1. In₆Cu₆Sr (space group Immm), (011) facet: RPA, on RPBE's structures (remark: relaxed again to a volume 8% larger than its try's) RPA adsorption energy of CO -0.64 eV
2. NbTa₂N₃ (space group P6̄2m), (101̄0) facet: RPA, on RPBE's structures RPA adsorption energy of CO -1.51 eV
3. Ir₂Tb₃Ge₃ (space group Cmcm), (001) facet: RPA, on RPBE's structures RPA adsorption energy of CO -1.58 eV
4. WTi₄Sc₃N₈ (space group R3̄m), (011̄2) facet, sites: 2: RPA, on RPBE's structures RPA adsorption energy of CO -1.31 eV
5. Pd₂ThSi₂ (space group I4/mmm), (112) facet, sites: 2: RPA, on RPBE's structures RPA adsorption energy of CO -0.63 eV
6. GaNiGe (space group F4̄3m), (111) facet, sites: 2: RPA, on RPBE's structures RPA adsorption energy of CO -0.92 eV
7. Ir₂RuPdTe₈ (space group P1̄), (010) facet, sites: 2: RPA, on RPBE's structures RPA adsorption energy of CO -1.52 eV
8. Ru2ZrAl (space group P4/mmm), (111) surface, sites: 2: RPA, on RPBE's structures RPA adsorption energy of CO -1.92 eV
9. Pt3Ag (space group R-3m), (0001) surface, sites: 2: RPA, on RPBE's structures RPA adsorption energy of CO 0.06 eV
10. Rh₃Mg₂Sc (space group P3̄m1), (112̄0) facet: RPA, on RPBE's structures RPA adsorption energy of CO -1.83 eV
11. Zr2Ta2C3 (space group C2/m), (001) surface: RPA, on RPBE's structures RPA adsorption energy of CO -2.47 eV
12. Nb3Mo2Si3C (space group P63/mcm), (10-10) surface, sites: 2: RPA, on RPBE's structures RPA adsorption energy of CO -1.21 eV
13. TaIr5Zn2 (space group I4/mmm), (001) surface, sites: 2: RPA, on RPBE's structures RPA adsorption energy of CO -1.36 eV
14. Hg₂Pd₅Pa (space group P4/mmm), (001) facet, sites: 2: RPA, on RPBE's structures RPA adsorption energy of CO 0.50 eV
15. Zr3NbN4 (space group Cmmm), (021) surface, sites: 2: RPA, on RPBE's structures RPA adsorption energy of CO -0.87 eV
16. MoPdCu₂Te₄ (space group P4̄2m), (110) facet, sites: 2: RPA, on RPBE's structures (remark: relaxed again to a volume 8% larger than its try's) RPA adsorption energy of CO -1.13 eV
17. Al₂ZnTi (space group P4/mmm), (111) facet, sites: 2: RPA, on RPBE's structures RPA adsorption energy of CO -1.20 eV
18. AlGaPt (space group F4̄3m), (111) facet, sites: 2: RPA, on RPBE's structures RPA adsorption energy of CO -0.34 eV
19. Sn₂Zr₃C₂ (space group R3̄m), (0001) facet, sites: 1: RPA, on RPBE's structures RPA adsorption energy of CO 0.02 eV
20. L10 CdPt, (101) facet, sites: 2: RPA, on RPBE's structures RPA adsorption energy of CO -1.28 eV
21. Fe₂TiHf (space group P4/mmm), (111) facet, sites: 2: RPA, on RPBE's structures RPA adsorption energy of CO -2.50 eV
22. BaAg2Au3 (space group P6/mmm), (10-11) surface, sites: 2: RPA, on RPBE's structures (remark: relaxed again to an a axis 6% longer than its try's) RPA adsorption energy of CO -0.09 eV
23. HfScN₂ (space group P4/mmm), (110) facet, sites: 2: RPA, on RPBE's structures RPA adsorption energy of CO -0.45 eV
24. PdPtRu2Te8 (space group P-1), (100) surface, sites: 2: RPA, on RPBE's structures RPA adsorption energy of CO -1.46 eV
25. niobium digermanide (space group P6₂22), (101̄1) facet, sites: 2: RPA, on RPBE's structures RPA adsorption energy of CO -0.78 eV
26. Zr₉Hf₃O₄ (space group R32), (0001) facet: RPA, on RPBE's structures RPA adsorption energy of CO -2.87 eV
27. AgPtW (space group P2/m), (001) facet: RPA, on RPBE's structures RPA adsorption energy of CO -0.22 eV
28. L12 Pt₃Ti, (111) facet, sites: 2: RPA, on RPBE's structures RPA adsorption energy of CO -1.11 eV
29. rutile vanadium dioxide, (110) facet, sites: 1: the study of adsorption in the RPA (on RPBE's orbitals and r²SCAN's structures) RPA adsorption energy of CO -0.36 eV
30. Al₂TaTi₂C₂ (space group R3̄m), (0001) facet, sites: 2: RPA, on RPBE's structures RPA adsorption energy of CO -0.67 eV
31. Al₃IrOs (space group I4mm), (001) facet, sites: 2: RPA, on RPBE's structures RPA adsorption energy of CO -1.66 eV
32. V3Pd2C2 (space group R-3m), (0001) surface, sites: 2: RPA, on RPBE's structures RPA adsorption energy of CO -0.69 eV